Computed values

HISS run on O-vacancy complex with 2 N in place of 2 neighboring O, near the interface between amorphous Al2O3 and the amorphous In3GaZn2O8 beneath it, 0.4 Å into the a-In3GaZn2O8 from interface 1 (remark: one site in one model; the glass itself may hold the carrier; includes a wider rearrangement of the stack; an unsure charge correction; the same calculation in HSE06 missed its lab check) finished: (+4/+1) charge transition level above the a-In3GaZn2O8 VBM = 2.26 eV
TASK run on near-interfacial V_O defect containing 2 added F atoms, a-HfO2 on a-In3GaZn2O8, 0.0 Å into the a-HfO2 from interface 2 (remark: one site in one model; one charge is only metastable; the glass itself may hold the carrier; the same calculation in HSE06 missed its lab check) finished: (+2/0) charge transition level above the a-In3GaZn2O8 VBM = -0.28 eV